Na2NpTiS4 (P2/m) by r2SCAN → effective electron mass in the b direction 1.1 mₑ, electron m* (∥ a) 2.3 mₑ
Cs5SbO (#71) by r2SCAN+rVV10 → electron m* (∥ c) 0.25 mₑ, effective electron mass in the b direction 0.27 mₑ, electron m* (∥ a) 0.27 mₑ